DFT results

Al(CH3)ClI(ads) → AlClI(ads) + CH3(ads) on γ-TiAl(110) with Al termination | rev-vdW-DF2 | Al-C separation at the saddle point for the dissociating bond 2.63 angstrom | abs(ν_imag) at the TS, rigid slab 83 cm⁻¹ | q_Bader(ads) at the TS -1.45 e | E_ZPE(TS) − E_ZPE(IS) -0.01 eV
reaction Al(C2H5)(Cp)* → Al(C2H5)* + (Cp)* on Al/Rh-terminated RhAl(110) | rev-vdW-DF2 | Al-C separation at the saddle point for the dissociating bond 2.76 angstrom | abs(ν_imag) at the TS, rigid slab 129 cm⁻¹ | q_Bader(ads) at the TS 0.54 e | E_ZPE(TS) − E_ZPE(IS) -0.01 eV
Al(CH2CHCH2)(C2H5)2(a) → Al(C2H5)2(a) + CH2CHCH2(a), NiAl(110), Al/Ni termination | rev-vdW-DF2 | Al-C separation at the saddle point for the dissociating bond 3.39 angstrom | abs(ν_imag) at the TS, rigid slab 12 cm⁻¹ | q_Bader(ads) at the TS 0.13 e | E_ZPE(TS) − E_ZPE(IS) 0.00 eV
Al(CH3)Cl2(a) → AlCl2(a) + CH3(a), Al3Sc(111), Al/Sc termination | rev-vdW-DF2 | Al-C separation at the saddle point for the dissociating bond 2.42 angstrom | abs(ν_imag) at the TS, rigid slab 156 cm⁻¹ | q_Bader(ads) at the TS -1.24 e | E_ZPE(TS) − E_ZPE(IS) -0.03 eV